First-principles data

* one H2 molecule on free-standing monolayer 1H-MoS2 with a vacancy of one Mo and three of its S neighbours (cut from the upper face), in its physisorption well on the upper side: r²SCAN+rVV10 (remark: the defect has reconstructed, with an atom moved to another site) theoretical E_gap(Γ) for a sheet supercell of 77 atoms 0.99 eV